DFT results

| crystal | space group | system | functional | result |
|---|---|---|---|---|
| Cu2LaLuO2Se2 | P4mm | -0.8% uniaxial strain parallel to [100] | r2SCAN meta-GGA | lattice constant c 8.806 Å; density 7.746 g/cm³; mean distance to the nearest neighbour 2.366 Å; shortest distance from Se to its first shell of neighbours 2.482 Å; longest distance from Se to its first shell of neighbours 2.515 Å; mean transverse strain 0.237 % |
| AsB2P | P-4m2 | -1.5% (100) biaxial strain | HSE06 hybrid DFT | lattice constant c 4.580 Å; density 4.333 g/cm³; mean distance to the nearest neighbour 1.975 Å; shortest distance from As to its first shell of neighbours 2.021 Å; longest distance from As to its first shell of neighbours 2.036 Å; strain normal to the (100) plane 0.422 % |
| AsGaInP | P3m1 | +0.8% (10-10) biaxial strain | r2SCAN meta-GGA | lattice constant c 20.39 Å; density 4.915 g/cm³; mean distance to the nearest neighbour 2.479 Å; shortest distance from P to its first shell of neighbours 2.382 Å; longest distance from P to its first shell of neighbours 2.581 Å; strain normal to the (10-10) plane -0.499 % |
| NiCoS2 | P-4m2 | +1% uniaxial strain along [100] | rVV10 | lattice constant c 4.878 Å; density 4.516 g/cm³; mean distance to the nearest neighbour 2.231 Å; shortest distance from S to its first shell of neighbours 2.231 Å; longest distance from S to its first shell of neighbours 2.235 Å; mean transverse strain -0.355 % |
| GeS3Se3Zr2 | P3m1 | +0.75% (10-10) biaxial strain | r²SCAN+rVV10 | lattice constant c 18.11 Å; density 4.631 g/cm³; mean distance to the nearest neighbour 2.563 Å; shortest distance from Se to its first shell of neighbours 2.563 Å; longest distance from Se to its first shell of neighbours 2.684 Å; strain normal to the (10-10) plane -0.262 % |
| Bi2CaZr | R-3m | +1.2% uniaxial strain parallel to [1-100] | r2SCAN meta-GGA | lattice constant c 22.30 Å; density 7.559 g/cm³; mean distance to the nearest neighbour 3.068 Å; shortest distance from Bi to its first shell of neighbours 3.021 Å; longest distance from Bi to its first shell of neighbours 3.214 Å; mean transverse strain -0.369 % |
| Mo2O3 (dimolybdenum trioxide) | R-3c | +0.5% uniaxial strain parallel to [11-20] | r2SCAN meta-GGA | lattice constant c 16.77 Å; density 7.604 g/cm³; mean distance to the nearest neighbour 2.049 Å; shortest distance from O to its first shell of neighbours 2.049 Å; longest distance from O to its first shell of neighbours 2.128 Å |
| AgLaTe | P4/nmm | -0.75% uniaxial strain parallel to [100] | r2SCAN meta-GGA | lattice constant c 8.980 Å; density 6.983 g/cm³; mean distance to the nearest neighbour 3.210 Å; shortest distance from La to its first shell of neighbours 3.241 Å; longest distance from La to its first shell of neighbours 3.349 Å; mean transverse strain 0.291 % |